crystal  functional  Al-H distance in the transition state (breaking bond) [Å]  magnitude of the transition state's imaginary frequency (rigid slab) [cm-1]  zero-point correction to the forward barrier [eV]
AlHF* → AlF* + H* on the Al-terminated Ni2Al3(10-11) surface  rev-vdW-DF2  2.99  326  -0.05